{"formula": "monoclinic BaF2O5Ru2", "sg": "C2", "xc": "HSE06", "maximum on-site magnetic moment [μB]": 1.39, "net magnetization [T]": 0.00}
{"formula": "orthorhombic Fe2IN", "sg": "Pna2_1", "xc": "r2SCAN+rVV10", "maximum on-site magnetic moment [μB]": 2.90, "net magnetization [T]": 0.00, "magnetic energy difference ΔE = E_other − E_FM (lowest-energy other order) [meV per magnetic atom]": -283}